Computed values

KMnH2Cl8 [P-1] by HSE06 => computed energy band gap 1.29 eV
rhombohedral Y2CSb [R-3m] by r2SCAN => luminous transmittance of a 10 nm thick film 34 %
Pd3Au2Zn2 [R-3m], 197Au Mössbauer spectrum by r2SCAN => quadrupole splitting (QS) at the Au site -0.82 mm/s, V_zz at the Au nucleus -7.77 ×10²¹ V/m², electric field gradient asymmetry η at the gold nucleus 0.01
cubic Co6La12Ge [Im-3] by r²SCAN + spin-orbit coupling => orbital moment μ_L of La for b-axis magnetisation -0.005 μB, m_L(La) with spins along the c direction -0.004 μB, m_L(Co) with spins along the c direction 0.044 μB